Simulation summary

H5As3O10 (P-1) | r2SCAN+rVV10 | bulk modulus B_0: 32 GPa
CrWSi4 (P4/mmm) | r2SCAN | bulk modulus B_0: 222 GPa
Zn2Ga4Al5 (P-1) | r2SCAN | bulk modulus B_0: 70 GPa
Ba2F5 (Ibam) | r2SCAN | bulk modulus B_0: 62 GPa
In6Pt4La (I-42m) | r2SCAN | bulk modulus B_0: 107 GPa
Nb3Ta2C4 (C2/m) | r2SCAN | bulk modulus B_0: 263 GPa
Fe2Co5 (C2/m) | r2SCAN | bulk modulus B_0: 200 GPa
La4CBi2 (I4/mmm) | r2SCAN+rVV10 | bulk modulus B_0: 56 GPa
Ga2ZnZr2 (Fdd2) | r2SCAN | bulk modulus B_0: 121 GPa
PuRuB2 (Pnma) | r2SCAN | bulk modulus B_0: 195 GPa
Ga2CuPtTi2 (P-6m2) | r2SCAN | bulk modulus B_0: 153 GPa
Ca2Pd2Sn (C2/c) | r2SCAN | bulk modulus B_0: 66 GPa